K2Li2TiSe4 (No. 21), +0.75% shear deformation between [100] and [001] by CHGNet 0.3.0+D3(BJ) (machine-learned potential) -> strain energy per atom 0.027 meV atom⁻¹, τ_shear 0.042 GPa
Sc2PbSnO6 (No. 146), +3% (0001) biaxial strain, out-of-plane dimension fixed by r²SCAN -> strain energy per atom 27.27 meV atom⁻¹, average in-plane stress (tensile positive) 10.48 GPa
Ca6ZrSe8 (No. 225), (001) in-plane biaxial strain of -2.25% by PET-MAD-S 1.6 (machine-learned potential) -> strain energy per atom 10.02 meV atom⁻¹, average in-plane stress (tensile positive) -2.762 GPa
Mg3ZnO4 (No. 156), +2% uniaxial deformation along [0001], cell otherwise fixed by PBEsol -> strain energy per atom 2.563 meV atom⁻¹, uniaxial stress (tension positive) 4.009 GPa